First-principles data

We ran rev-vdW-DF2 on the band of the P-H stretch of PH2 bonded to Si (2 modes per cell) at the reacting site after the step PH3(g) → PH2* + H* (at the two atoms of one dimer (bare Si and bare Ge)) on clean Si(001)-2×1 (2.4 nm² cell) (remark: the product may have lower forms) and found that its intensity-weighted mean harmonic frequency is 2257 cm-1.